tetragonal PdTa [P4/nmm, tetragonal], -1.5% isotropic strain within the (001) plane; GGA-PBEsol; volume 15.9 Å³ per atom
cubic Au2Sb [Fm-3m, cubic]; HSE06 hybrid DFT; computed band gap 0.00 eV
monoclinic AsClSe [P2_1/m, monoclinic]; DFT-LDA; energy of formation -0.46 eV per atom
NaLi2LaP2 [P-3m1]; GW (G0W0 from PBE); computed band gap 1.05 eV
MgP2O6 [P-31m]; HSE06+BSE; binding energy of the lowest direct exciton 0.859 eV; energy of the lowest bright exciton 7.899 eV; refractive index at 589 nm with excitons 1.744 [experiment: MgP2O6 (amorphous): refractive index = 1.4974 (at 546.06 nm, melt-quenched glass)]
monoclinic Ba3MoO6 [C2/m, monoclinic], +2% biaxial (010) strain at constant perpendicular cell length; PBE0+SOC; computed smallest direct gap 4.362 eV
hexagonal GaKO2 [P6_3/mmc, hexagonal]; HSE06 hybrid DFT; mean electron mass 0.34 electron masses
monoclinic HKTe [P2_1/m, monoclinic]; MACE-MPA-0 (machine-learned potential); lowest optical phonon at the zone centre (negative if imaginary) -185.4 cm⁻¹
La2AuAl7 [P4mm]; r2SCAN meta-GGA; energy of formation -0.56 eV per atom
rhombohedral Al3As6Ga4N [R3m, rhombohedral]; r2SCAN meta-GGA (remark: doubtful: the gap is so narrow that the bands may be crossed or inverted); computed smallest direct gap 0.108 eV
cubic BaCaO6SrW [F-43m, cubic], lattice fixed to that of BaSrCaSeO6; GLLB-SC; computed smallest direct gap 5.438 eV
tetragonal Co4Ga3Ge [P4/mmm, tetragonal], uniaxially strained by +1% along [110]; GGA-PBEsol (remark: without LO-TO splitting); top optical phonon 246 cm⁻¹